We ran r2SCAN+rVV10 on the reaction C6H6N* + H2O → aniline + OH* at a full inhibitor layer of aniline (bound by aniline → C6H6N* + ½ H2; 4.5 per nm²) on clean (100)-oriented TiN surface (lateral cell area: 1.78 nm²) and found that its dTS(H–N) of the bond formed in the reaction is 1.33 Å, its O–H separation at the saddle point for the bond that breaks is 1.19 Å, its N–Ti separation at the saddle point for the bond that breaks is 2.13 Å, its lower bound on the imaginary frequency along the reaction coordinate at the transition state is 902 cm⁻¹ and its ZPE correction to ETS (reference: separated reactants) is 0.01 eV.

When the reaction O-H* + O-Hf(NEtMe)3* → (O)2Hf(NEtMe)2* + HNEtMe (later ligand exchange; following O-H* + Hf(NEtMe)4 → O-Hf(NEtMe)3* + HNEtMe; the grafted Hf is bonded to two O of the surface) on amorphous InGaZnO4 with 6.9 OH per nm² (1.16 nm² cell) is calculated with r2SCAN+rVV10 (remark: one patch of a glass that a learned potential made), the d(H–N) at the TS (bond formed) is 1.35 Å, the d(Hf–O) at the TS (bond formed) is 2.18 Å, the transition-state interatomic distance of the O–H bond broken in the reaction is 1.18 Å, the transition-state interatomic distance of the Ga–N bond broken in the reaction is 1.94 Å, the transition-state interatomic distance of the Hf–N bond broken in the reaction is 4.58 Å and the νi(TS), lower bound is 706 cm⁻¹.